Computed values

Experiment gives Na2W2O7 (Cmce) a static permittivity of 8.1 (ceramic, microwave frequency). Calculations on sodium tungsten oxide (Na₂W₂O₇) in Cmce with HSEsol yield a low-frequency dielectric constant of 8.